Calculated properties

Ba₃LaInP₄ (space group P-43n)
functional: HSE06
calculated bandgap: 1.40 eV

CuInHfS₃ (space group Cmcm)
functional: HSE06
calculated bandgap: 1.46 eV

MgSc2O4 (space group Fd-3m)
functional: TASK
calculated bandgap: 5.22 eV

Ga₃N₂O₂F₁₁ (space group P-1)
functional: HSE06
calculated bandgap: 5.06 eV

Ba₂LaNbO₆ (space group C2/m)
functional: r2SCANh
calculated bandgap: 4.44 eV

Hf₃Te₄ (space group P6₃/m)
functional: r2SCAN+rVV10
calculated bandgap: 0.00 eV

In₃O₃N (space group R3m)
functional: r2SCAN
calculated bandgap: 0.38 eV

AgCd2InSb4 (space group Pc)
functional: HSE06
calculated bandgap: 0.23 eV